DFT results

[Ca(NH2OH)(OH)(H2O)6]⁺ cation in water, dodecahedral, singlet, ligand bound by 1 amine N, protonated at O on N; ligand, in any protonation state: hydroxylamine; ωB97M-V/SMD//B3LYP-D4 with no outer waters; Wiberg bond order of the Ca–N(amine) bond 0.06; Ca–hydroxido Wiberg BO 0.08; lowest Ca–OH2 Wiberg bond index 0.05; largest Wiberg index between calcium and any aqua ligand 0.06